Simulation summary

According to HSE06 on r2SCAN geometries, a Ga atom (bonded to 4 O; 4.00 Å from the defect) at interstitial H (charge -1; as a hydroxyl; nearest metals Ga at 2.3 Å, Ga at 2.4 Å, In at 2.5 Å, Ga at 2.6 Å and In at 2.9 Å) in amorphous indium gallium zinc oxide with an atomic ratio of In:Ga:Zn = 1:2:1 (remark: such values missed their lab check; a learned potential made the glass; metals trap two of the electrons, and in HSE06 such forms are almost never as stable as charge +1; includes a lasting rearrangement of the glass) has a ⁷¹Ga C_Q of 13.4 MHz.

According to LAK on r2SCAN geometries, an O atom (bonded to 5 Zn; 2.96 Å from the defect) at interstitial H (charge -1; as H on metal; nearest metals Zn at 1.5 Å, Zn at 1.8 Å, Zn at 2.1 Å, Zn at 2.7 Å and Zn at 3.1 Å) in amorphous indium-zinc oxide (1:3 In:Zn) (remark: such values missed their lab check; a learned potential made the glass; usually not the lowest form at this charge) has a C_Q(¹⁷O) of 1.77 MHz.